Compound; Space group; Functional; Plasma frequency [eV]; Rms Fermi velocity [×10⁵ m/s]; Resistivity times mean free path [×10⁻¹⁶ Ω m²]; Lowest plasma frequency [eV]; Highest plasma frequency [eV]; Resistivity times mean free path along best axis [×10⁻¹⁶ Ω m²]
Pd3CuAs; #11; r²SCAN; 3.99; 5.04; 16.5; 3.31; 4.58; 12.8
BaLaPtTe3; #63; r2SCAN+rVV10; 1.94; 3.08; 42.0; 1.36; 2.72; 21.6